Calculated properties

orthorhombic In₂SeS (Pmn2₁), atomically thin sheet, 3 layers thick by HISS => IP 6.49 eV
orthorhombic Pd₃Ca₂ (110) surface (Cmce), 9.4 Å thick film by DFT (r2SCAN) => electronic DOS in a window of about ±0.2 eV centered on the Fermi energy 0.395 states/eV per atom
Ag3In (I4/mmm), (100) surface, 8.3 Å film by DFT (PBEsol) => WF 4.38 eV
monoclinic SiO₂ (C2/c), Br replacing O (site 1 of 3), x_Br = 2.78% by DFT (PBEsol) => net spin magnetic moment per cell 1 Bohr magnetons, largest atomic spin magnetic moment 0.134 Bohr magnetons